Computed values

r²SCAN run on Au3Cu3Sn5Bi (space group P3m1), +0.8% biaxial strain in the (0001) plane finished: cell parameter a = 4.331 Å, c = 15.87 Å, mass density = 10.20 g cm⁻³, average nearest-neighbor distance = 2.697 Å, shortest Bi–X distance (X in the first shell) = 2.810 Å, maximum first-shell Bi–neighbour separation r_max = 2.810 Å
PBE+U run on Ag3MnAs2O8 (space group C2/c) finished: cell parameter a = 9.664 Å, cell parameter along the b axis = 5.122 Å, c = 15.50 Å, lattice angle β of the conventional cell = 97.30 deg